Calculated properties

We ran rev-vdW-DF2 on Ti2HfS4Se2 (#8) (at 8 GPa) and found that its calculated band gap is 0.0 eV.
When Fe3Co2Al3 (#160) (at 3 GPa) is calculated with r²SCAN (remark: doubtful), the calculated band gap is 0.0 eV.
We ran HSE06 on ordered In0.8Al0.2N (#8) and found that its calculated smallest direct gap is 1.107 eV.
We ran MACE-MPA-0 (machine-learned potential) on Ta2MoPt (#123) and found that its lowest optical phonon at the zone centre (negative if imaginary) is 69.68 cm⁻¹.